Simulation summary

crystal; space group; functional; net spin moment [Bohr magnetons per atom]
ThSe2; P2_1/m; rev-vdW-DF2; 0.00
Na3(SH)(SeH)2; Cm; r2SCAN+rVV10; 0.00
Bi2TeSe2; R3m; HSE06+D3; 0.00
BaCaRh2H6; Fm-3m; PBEsol; 0.00
Rb3KTe4; P-6m2; r²SCAN; 0.00
Ac3Cu3Sb4; I-43d; r²SCAN; 0.00
RbCu2Br3; Cmcm; r2SCAN+rVV10; 0.00
Y2TcH6; Fm-3m; PBEsol; 0.00
half-Heusler MgPtSn; -; PBEsol; 0.00
AgNbO3; R-3c; r²SCAN; 0.00
CsCl-type TlBr; Pm-3m; r2SCAN+rVV10; 0.00
Cu2Zn10H; P-3m1; PBEsol; 0.00
Tl2MnTcCl6; C2/m; r2SCAN+rVV10; 0.00
Th2PtGe2; P-4m2; r²SCAN; 0.00
BiGaCl4; Cm; optB86b-vdW; 0.00
NaNO3; P2/c; r²SCAN; 0.00
Rb2Hf2O5; C2/m; r²SCAN; 0.00
TiCoAl5; P4/mmm; r²SCAN; 0.00
Pd5AgSe; P4/mmm; r²SCAN; 0.00
CaMgZr2N4; R-3m; r²SCAN; 0.00
PtZnSn; R-3m; r2SCAN+rVV10; 0.00
rorisite (CaClF); -; r²SCAN; 0.00
RbYS2; R-3m; r2SCAN+rVV10; 0.00
Li2CaBeN2; P-42_1m; r²SCAN; 0.00